non-crystalline InGaZnO4, O atom (bonded to 2 In and 1 Ga at 1.85 to 2.17 Å), quenched sample no. 5, free of defects; r²SCAN with semicore states (remark: such values missed their lab check; a learned potential made the glass); ¹⁷O NMR quadrupolar coupling parameter C_Q 4.97 MHz